DFT-r2SCAN run on heavily As-doped Si₃Ge (P-4m2) with 0.694% substitution on the Si sublattice (2.5×10²⁰ cm⁻³), ordered alloy, periodic array of neutral dopants, site beside 2 Si and 2 Ge, at the undoped r2SCAN lattice, a competing form, moved to the site beside 4 Si, site symmetry -42m (remark: not checked against measurements) finished: energy relative to the preferred form with site symmetry mm2 = 0.03 eV, mean bond distance between the arsenic atom and its first neighbours = 2.431 Å, off-centre displacement of arsenic = 0.00 Å
DFT-r2SCAN run on heavily Te-doped Si₃Ge (P-4m2) with 2.08% substitution on the Si sublattice (7.5×10²⁰ cm⁻³), ordered alloy, periodic array of neutral dopants, site beside 2 Si and 2 Ge, at the undoped r2SCAN lattice, a competing form, moved to the site beside 4 Si, site symmetry -42m (remark: not checked against measurements) finished: energy relative to the preferred form with site symmetry mm2 = 0.22 eV, mean bond distance between the tellurium atom and its first neighbours = 2.655 Å, off-centre displacement of tellurium = 0.00 Å
DFT-r2SCAN run on heavily Sn-doped Si₃Ge (P-4m2) with 0.694% substitution on the Si sublattice (2.5×10²⁰ cm⁻³), ordered alloy, periodic array of neutral dopants, site beside 2 Si and 2 Ge, at the undoped r2SCAN lattice, a competing form, moved to the site beside 4 Si, site symmetry -42m (remark: not checked against measurements) finished: energy relative to the preferred form with site symmetry mm2 = 0.09 eV, mean bond distance between the tin atom and its first neighbours = 2.536 Å, off-centre displacement of tin = 0.00 Å